[DFT-PBE] BaBiO2Cl(100) surface (Cmcm, No. 63), 11.6 Å film (remark: doubtful: it includes the strain energy of another functional's geometry): surface energy per unit area = 0.86 J/m²
[PET-MAD-S 1.6 (machine-learned potential)] hexagonal WC (P-6m2), (11-20) surface, 7.3 Å film: surface energy per unit area = 4.00 J/m² [lab value: WC (P-6m2): mean surface energy 2.8 J/m²]
[DFT (r2SCAN)] LiBaBi(11-20) surface (P-6m2, No. 187), 9.7 Å film (remark: doubtful: it includes the strain energy of another functional's geometry): surface energy per unit area = 0.64 J/m²
[MACE-MPA-0+D3(BJ) (machine-learned potential)] MgZn2O3 (Imm2), (010) surface, 4.8 Å film: surface energy per unit area = 1.31 J/m²
[DFT-PBEsol] KNaF2 (R-3m), (11-20) surface, 7.0 Å film: surface energy per unit area = 0.43 J/m²
[DFT-PBE] B2 ScRu(110) surface (Pm-3m, No. 221), 13.6 Å film: surface energy per unit area = 1.82 J/m²
[DFT-PBE] HfZrH4(010) surface (C2/m, No. 12), 3.5 Å film: surface energy per unit area = 1.60 J/m²
[MACE-MPA-0 (machine-learned potential)] ZrTiO4(110) surface (Pmc21, No. 26), 7.1 Å film (remark: doubtful): surface energy per unit area = 0.43 J/m²
[PET-OMat-S+D3(BJ) (machine-learned potential)] wurtzite GaAs (P63mc), (10-10) surface, 6.9 Å film: surface energy per unit area = 0.71 J/m² [lab value: GaAs (zinc-blende, F-43m): surface energy 0.86 J/m² ((110) face)]
[PET-MAD-S 1.6 (machine-learned potential)] PtPdTe4(001) surface (P21/c, No. 14), 6.6 Å film: surface energy per unit area = 0.16 J/m²
[PBEsol+D3] Au (Fm-3m), (111) surface, 21.2 Å film (remark: doubtful: it includes the strain energy of another functional's geometry): surface energy per unit area = 1.97 J/m² [lab value: Au (fcc, Fm-3m): mean surface energy 1.4 J/m²]
[DFT-PBEsol] Fe3CoPdNi (Amm2), (010) surface, 3.6 Å film (remark: doubtful: it includes the strain energy of another functional's geometry): surface energy per unit area = 2.62 J/m²